Computed values

| crystal | case | method | remark | O(film)–Si(electrode) contacts per unit interface area [per nm²] | smallest interatomic separation between film-side O and electrode-side Si [angstrom] | average O–Si contact length (O in the film, Si in the electrode) [angstrom] | Zr(film)–Si(electrode) contacts per unit interface area [per nm²] | smallest interatomic separation between film-side Zr and electrode-side Si [angstrom] | average Zr–Si contact length (Zr in the film, Si in the electrode) [angstrom] |
|---|---|---|---|---|---|---|---|---|---|
| metal-ferroelectric-metal stack of (001)-oriented Pca2_1 Hf0.5Zr0.5O2 and Si-terminated CoSi2(001) at zero bias | 8 cation planes thick, ordered alloy, fluorite-type CoSi2 strained to fit the film, abrupt single-domain model, polarization counted from cubic fluorite, with 1/2 O added for each outermost cation at its top interface, polarized away from the top interface, at the interface that the polarization points away from | r²SCAN+rVV10 | not checked against measurements; the electrode is strained by up to 5.1% | 11.4 | 1.64 | 1.65 | 7.6 | 3.21 | 3.32 |